DFT results

| formula | space group | system | theory | remark | net moment [μB per atom] |
|---|---|---|---|---|---|
| tetragonal TiMnCo6 | P4/mmm, no. 123 | - | PBEsol+SOC | - | 0.0 |
| rhombohedral MnZrF6 | R-3, no. 148 | - | r2SCAN meta-GGA | - | 0.6 |
| TiMoReS6 | P3m1 | on the lattice of TiMoReSe6 | rVV10 | doubtful | 0.0 |
| Hf2TiCrN4 | Pmm2 | +1.6% biaxial strain in the (100) plane, other dimensions held | DFT (PBEsol) | doubtful: the k-mesh, or the interpolation on it, may be too coarse | 0.3 |
| CoAu4Cu5 | P3m1 | - | r2SCAN meta-GGA | - | 0.2 |
| Nb3Co8Ag | P3m1 | at 12 GPa | DFT (PBEsol) | - | 0.2 |
| Mn5Ga | Cmmm | +1% biaxial strain in the (001) plane | r2SCAN meta-GGA | doubtful | 0.4 |
| tetragonal Y4FeZn3 | P4/mmm, no. 123 | - | DFT (PBEsol) | - | 0.1 |